Calculated properties

When Cu(0.15% Y) alloy with 60 nm grains separated by Σ5(100) twist boundaries is calculated with VASP (PBEsol) with Borisov's relation, the activation energy for self-diffusion in the solute-decorated grain boundary is 1.47 eV, the residual solute content in the grains is 0.031 at%, the energy of segregation is -1.55 eV and the log₁₀ of the time to failure in hours is 6.43.